First-principles data

Calculations on hafnium on the lanthanum site next to strontium on the lanthanum site in hexagonal La2O3 (charge -2, on the O site with 4 La at 2.37 to 2.45 Å, atom: Sr with 7 O at 2.42 to 3.01 Å, part of the defect) with PBEsol ΔSCF on r2SCAN geometries (remark: such values missed their lab check, which had only other elements; less sure, as charge may have moved towards the hole) yield a core-level Sr 3d binding-energy shift (relative to Sr on La's site at charge -1) of 0.08 eV.

Calculations on fluorine on the oxygen site next to strontium on the hafnium site in monoclinic HfO2 [P21/c, #14] (charge -1, on the O site with 3 Hf at 2.04 to 2.14 Å, atom: Sr with 6 O at 2.27 to 2.44 Å and 1 F at 2.30 Å, part of the defect) with PBEsol ΔSCF on r2SCAN geometries (remark: such values missed their lab check, which had only other elements) yield a core-level Sr 3d binding-energy shift (relative to Sr on Hf's site at charge -2) of 0.51 eV.